Calculated properties

| Formula | System | Method | Remark | Thermodynamic charge-state transition energy (+4/+2) measured from the valence band top of amorphous InGaZnO4 [eV] |
|---|---|---|---|---|
| near-interfacial V_O defect containing 2 added H atoms, a-SiO2 on a-InGaZnO4 | 1.6 Å from interface 1 on the amorphous SiO2 side | HISS | one site in one model; the passivant doesn't stay bonded at the defect; includes a wider rearrangement of the stack; its depth differs with its charge; the same calculation in HSE06 missed its lab check | 2.68 |